Computed values

With r2SCAN+rVV10, we obtain for PbGa$_2$Rh$_3$ (#191) a D$_{calc}$ of 10.39 g cm⁻³, a formation energy ΔE$_{cp}$ relative to the most competing phases of 98 meV/atom, a cohesive energy per atom of 4.88 eV per atom and an electronic density of states at the Fermi level N(E$_F$) of 0.25 per eV per atom.

Calculations on Ga$_2$Be$_2$La (#139) with phonons alone in r2SCAN, at 300 K yield an electron mean free path λ at 300 K (r2SCAN) of 9.2 nm.